Calculated properties

Task: estimate the DD-PBE0 on HSE06 geometries result for a defect pair of a missing O atom and a Nb-on-Zr substitution (VO–NbZr) in monoclinic ZrO2 (charge -1, spin 1, on the O site with 4 Zr at a mean 2.21 Å, about C1 symmetry, nucleus: Zr with 7 O at 2.05 to 2.29 Å, 3.43 Å from the atom with the most spin) (remark: not checked against measurements).
Answer: CQ(⁹¹Zr) -20.0 MHz

Task: estimate the r2SCAN+rVV10//rev-vdW-DF2 result for HI/Ru(0001) precovered with cod at a density of 1.3 nm⁻² (1.59 nm² cell, cod: 1,5-cyclooctadiene) (remark: the same calculation in rev-vdW-DF2 missed its lab check on clean surfaces; an adsorbed state may be short-lived; the clean surface's cell may differ in width).
Answer: weakening of adsorption relative to the clean surface (positive if weaker) 0.03 eV

Task: estimate the HSE06 on r2SCAN geometries result for an O atom (bonded to 3 In; 3.47 Å from the defect) at an O vacancy (charge +2; the missing O was bonded to 4 In; nearest metals In at 2.1 Å, In at 2.2 Å, In at 2.4 Å, In at 2.7 Å and In at 3.2 Å) in a-InGaO (In:Ga = 2:1) (remark: such values missed their lab check; a learned potential made the glass).
Answer: C_Q(¹⁷O) 4.71 MHz

Task: estimate the RPBE + harmonic transition-state theory on rescaled rev-vdW-DF2 geometries and vibrations result for B out-diffusion at the Cu(110) surface (1.8 B/nm², most stable site at 2.15–4.3 Å depth → most stable site at depth ≤ 2.15 Å) (remark: not checked against measurements).
Answer: base-10 logarithm of the rate constant in s⁻¹ at 200 °C 8.4, base-10 logarithm of the rate constant in s⁻¹ at 300 °C 9.3 and base-10 logarithm of the rate constant in s⁻¹ at 400 °C 9.9

Q: What does PBEsol on HSE06 geometries give for a defect pair of a F-on-O substitution and an Al-on-Ti substitution (FO–AlTi) in anatase TiO2 (spin-1/2 center with charge +1 and roughly C1 symmetry) (remark: a lower, rearranged state exists)?
A: The total spin population on the Al atoms is -0.01 electrons, the total spin population on the F atoms is 0.01 electrons, the total spin population on the O atoms is 1.04 electrons and the total spin population on the Ti atoms is -0.05 electrons.

Task: estimate the HSE06 result for a gallium vacancy near the interface of Al2SiO5 with the (0001) surface of GaN (4.1 Å deep in GaN from interface 2, the N-polar (000-1) face of GaN in contact with Al2SiO5, 4-fold N coordinated) (remark: one site in one model; shallow levels aren't counted; a nearby site is lower; a lower state of another sort isn't counted; the defect moves or rebonds away from this site; includes a wider rearrangement of the stack).
Answer: preferred charge state in the p-type limit (Fermi level at the GaN VBM) 4 e and stable defect charge state at EF = EC of GaN -3 e

Q: What does BEEF-vdW on rescaled rev-vdW-DF2 geometries give for subsurface O_i beneath Ni/Si-terminated NiSi(010) (axes b < a < c, O adlayer of 5.2 atoms/nm² (3 per cell), minimum-energy site at depth 2.15–4.3 Å for the most weakly bound atom, with the rest left on the surface) (remark: the same calculation in rev-vdW-DF2 missed its lab check on pure metals; metastable, as a structure with a displaced host atom lies lower)?
A: The energy with respect to surface-adsorbed O is 3.17 eV.

Task: estimate the rev-vdW-DF2 on r2SCAN+rVV10 geometries result for Zr adatom on a free-standing 1H-MoSe2 monolayer with two neighbouring V_Se2 column vacancies, top and bottom Se missing in each (remark: not checked against measurements; leaving the opening costs more).
Answer: penetration barrier through the sheet from the landing site 0.68 eV

Q: What does PBEsol on HSE06 geometries give for Pt on Si's site in 4H-SiC [P63mc] (4H polytype, charge -1, spin 3/2, on the hexagonal site of Si, about C3v symmetry, nucleus: C with 4 Si at 1.87 to 1.89 Å, 4.77 Å from the atom with the most spin, mean of 9 alike)?
A: The carbon-13 contact hyperfine coupling is 6.15 MHz, the dipolar ¹³C hyperfine coupling constant T (A∥ = a_iso + 2T) is 1.12 MHz and the Voronoi spin population of the atom is 0.031 electrons.

Task: estimate the transition-state theory on RPBE//r2SCAN+rVV10 result for the etch step (*N)(*O)2SiF + HCl(g) → (*N)(*O)SiClF + *OH (HCl breaking the Si-O back bond) on a-Si2N2O with coverages of 1.7 nm⁻² for NH2, 3.4 nm⁻² for OH and 3.4 nm⁻² for NH (Si bound before reaction to one F (1.59 Å), two O (1.62 and 1.62 Å) and one N (1.70 Å), of which the 1.62 Å bond breaks, 1.18 nm² in-plane cell) (remark: r2SCAN+rVV10 missed its lab check on barriers; a proton is already shared or passed in the adsorbed state; its edge-sharing tetrahedra may be unusually reactive; one patch of a glass that a learned potential made; one site of one small amorphous model; the surface is metastable, as it has a lower form).
Answer: log10 of the rate constant in s⁻¹ for reaction from the adsorbed state at 25 °C -13.5 and log10 of the rate constant in s⁻¹ for reaction from the adsorbed state at 250 °C -2.2

Task: estimate the ωB97M-V//ωB97X-D3(BJ) result for gaseous GeF(hmds) (name: (bis(trimethylsilyl)amido)fluorogermanium) (remark: not checked against measurements).
Answer: IP_vert 9.20 eV, first adiabatic ionization energy 8.40 eV, vertical electron affinity EA_v 0.19 eV, electron affinity E(optimized neutral) − E(optimized anion) 0.65 eV and vertical detachment energy of the anion 1.18 eV

Task: estimate the optB86b-vdW result for the AbA–BcB stacking of bilayer WSSe with its Se-W-S sheets in Se-to-Se contact (compressed along the stacking direction at 4 GPa, stacking written bottom first, anions in caps) (remark: not checked against measurements).
Answer: valence band edge Ev relative to the vacuum above the top surface -5.710 eV and CB edge position vs. top vacuum level -4.440 eV